Computed values

HISS gives iron at the hafnium position (FeHf) in monoclinic hafnium oxide (space group P21/c, No. 14) (net spin 5 μB at charge +1 and 4 μB at charge 0) (remark: the spin is unsure; a lower electronic state was found; the host also self-traps holes; such values missed their lab check) a vertical valence-band-to-defect transition energy, initial charge +1 of 2.66 eV.